DFT results

Formula, Symmetry, Method, Result
BaO₂₄Sr₇Ti₈, "Pm3̄m, No. 221", r²SCAN, theoretical band gap Eg 2.2 eV
Cs₂F₆LiMo, "Fm3̄m, No. 225", r2SCAN+U shifted to the HSE06 gap, direct absorption edge (α = 10 μm⁻¹) 7.54 eV; α_direct at λ = 589 nm 0.00 per μm; ideal PCE at 0.5 μm absorber thickness (direct transitions only) 0.0 %
Ba₂H₇InO₇, "C2/c, No. 15", r²SCAN, hole effective mass at 3° from [101] 4.6 m₀; hole mass along the b-axis 14 m₀; hole effective mass at 4° from [101̄] 36 m₀
MgO₃Zn₂, "Imm2, No. 44", r²SCAN, principal EFG component Vzz at the Mg site -0.21 ×10²¹ V/m²; EFG asymmetry parameter η at the Mg site 0.55; Mg quadrupolar coupling constant CQ (absolute value) 0.993 MHz; highest Mg NQR frequency 0.283 MHz; principal EFG component Vzz at the Zn site -0.24 ×10²¹ V/m²; EFG asymmetry parameter η at the Zn site 0.22